compound; space group; case; observed; functional; result
Ru3WO8; Immm, #71; -; -; r²SCAN; volume 11 Å³ per atom
ordered Si0.5Sn0.5; Fmmm, #69; +1.6% biaxial strain in the (010) plane; -; TM; volume 28 Å³ per atom
rutile titanium dioxide; P42/mnm, #136; -; formation enthalpy -218 kcal/mol (rutile, 298 K); r²SCAN; formation energy -3.4 eV per atom
HfV2CN2; I4mm; -; -; MACE-MPA-0 (machine-learned potential); "shear modulus (Hill average) 135.3 GPa; Young's modulus (Hill average) 346.1 GPa; elastic constant C11 498.0 GPa; elastic constant C12 228.4 GPa; elastic constant C13 129.1 GPa; elastic constant C33 411.4 GPa"
Mg2ZnBN3; P63/mmc, #194; -; -; GAM; mean electron effective mass 0.24 electron masses
RbAg2AuS2; C2/m, #12; -; -; r²SCAN+rVV10; mean electron effective mass 0.40 electron masses
PdPtSi2; Pmc21; -; -; GGA-PBEsol; formation energy -0.7 eV per atom
BaSrCa2Bi2O; I4mm, #107; -; -; BLYP; formation energy -1.6 eV per atom
ordered Sr0.5Ca0.5O; P4/mmm, #123; -; -; GGA-PBEsol; formation energy -2.9 eV per atom
AgGa; R-3m, #166; -; -; HSE; calculated band gap 0.0 eV
MgTaAu2; Pmmm, #47; -; -; MS-B86bl; calculated band gap 0.0 eV
MgHg4STe4; Imm2, #44; -; -; MACE-MPA-0 (machine-learned potential); formation energy -0.3 eV per atom
Ta2WAl9; Fmmm, #69; -; -; r²SCAN-L; density of states within about 0.4 eV of the Fermi level 0.314 states/eV per atom
C15 Laves phase TaV2; -; -; -; PBEsol+DMFT; "largest lasting moment of a d shell in the paramagnet 0.229 μB; largest instantaneous moment of a d shell 1.869 μB; mass enhancement of the quasiparticles 1.165"
RbZnP; P63/mmc, #194; -; -; PET-OMat-S+D3(BJ) (machine-learned potential); formation energy -0.4 eV per atom
Ag4Pd4Ge; I4/mmm, #139; -; -; r²SCAN; volume 16 Å³ per atom